Calculated properties

## Al5Fe (P-62m, #189), ferromagnetic (0001) planes stacked antiferromagnetically
LDA results
density of states within about 0.4 eV of the Fermi level: 0.493 states/eV per atom
largest spin moment on one atom: 0.000 μB

## AlAsIn6Sb6 (R3m, #160), at a pressure of 2 GPa
GGA-PBEsol results
density of states within about 0.4 eV of the Fermi level: 0.060 states/eV per atom

## Zr3Co4Ge2Si2 (Immm)
r²SCAN results
density of states within about 0.4 eV of the Fermi level: 0.634 states/eV per atom
shear modulus (Hill average): 111.2 GPa
Young's modulus (Hill average): 277.4 GPa
Poisson's ratio (Hill average): 0.247
longitudinal speed of sound in a polycrystal: 6.645 km/s
transverse speed of sound in a polycrystal: 3.851 km/s

## Ba5O14V5 (P-3m1, #164), ε_biax = +0.5% in the (0001) plane
GGA-PBEsol results
density of states within about 0.4 eV of the Fermi level: 0.395 states/eV per atom
spin polarisation near the Fermi level: 51.06 %
largest spin moment on one atom: 1.114 μB

## BaCoNi3O8 (R-3m, #166), same cell size and shape as CaCoNi3O8
HSE results
density of states within about 0.4 eV of the Fermi level: 0.199 states/eV per atom
spin polarisation near the Fermi level: 100 %
largest spin moment on one atom: 0.458 μB

## Ir2NbO8V (Pmmm, #47)
LDA results
density of states within about 0.4 eV of the Fermi level: 0.432 states/eV per atom
spin polarisation near the Fermi level: 23.47 %
largest spin moment on one atom: 0.714 μB

## CoIr2Ni3Pd2Si4 (Amm2, #38)
r²SCAN results
density of states within about 0.4 eV of the Fermi level: 0.503 states/eV per atom
energy relative to the Fmm2 order: 3.982 meV/atom

## AlAsB5P5 (P3m1, #156), uniaxially strained by +3% along [11-20], zero transverse strain
vdW-DF-cx results
density of states within about 0.4 eV of the Fermi level: 0.059 states/eV per atom